DFT-HSE06 predicts that the (010) face of cesium rubidium gold phosphide (CsRbAuP) (Ama2, orthorhombic) (19.0 Å film) has an E_vac − E_CBM of 1.9 eV. LAK gives the (010) surface of Cs2BeO2 (C2/m) (11.7 Å film) an E_vac − E_CBM of 0.8 eV. DFT-HSE06 predicts that the (10-10) face of calcium cadmium oxide (Ca2CdO3) (P-3m1, trigonal) (8.8 Å film) has an E_vac − E_CBM of 2.3 eV. WC gives a two-dimensional (2D) nanosheet of Bi2OS2 an E_vac − E_CBM of 3.2 eV. DFT (LDA) predicts that the (001) face of magnesium indium bromide (MgInBr3) (Pnma, orthorhombic) (22.7 Å film) has an E_vac − E_CBM of 4.1 eV. DFT-r2SCAN predicts that AuSnSbTe3(010) (P2_1/m, monoclinic) (4.3 Å film) has an E_vac − E_CBM of 4.0 eV. HISS predicts that LiSb3O4Cl2(110) (Amm2, orthorhombic) (3.7 Å film) has an E_vac − E_CBM of 2.1 eV. EV93 gives the (100) surface of K2CdSiTe4 (I-42m) (12.7 Å film) an E_vac − E_CBM of 3.3 eV. DFT-PBEsol predicts that Zn substituting for Ga (next to 1 Ga, 1 S and 2 Te) in a sheet of Ga2TeS (1 in 16) (remark: doubtful) has an E_vac − E_CBM of 5.3 eV. TASK gives L-Mg2NF(110) (8.9 Å film) an E_vac − E_CBM of 1.1 eV. SCAN+rVV10 predicts that the (010) face of barium silver bismuth selenide (BaAgBiSe3) (P2_1/m, monoclinic) (8.5 Å film) has an E_vac − E_CBM of 3.4 eV. DFT-PBEsol predicts that the (010) face of calcium lanthanum tantalum oxide (Ca2LaTaO6) (C2/m, monoclinic) (5.9 Å film) has an E_vac − E_CBM of 2.4 eV. HSE12 predicts that the (010) face of iron chromium selenide (FeCr2Se4) (C2/m, monoclinic) (9.0 Å film) has an E_vac − E_CBM of 4.9 eV. GAM predicts that the (100) face of barium zincate (BaZnO2) (Pna2_1, orthorhombic) (9.5 Å film) has an E_vac − E_CBM of 1.2 eV. DFT (LDA) predicts that a two-dimensional (2D) nanosheet of Ga4TeSeS2 (Pm, monoclinic) (2 layers) (remark: doubtful) has an E_vac − E_CBM of 4.2 eV. DFT-HSE06 gives InAl2NP2(100) (Imm2, orthorhombic) (7.5 Å film) an E_vac − E_CBM of 3.6 eV.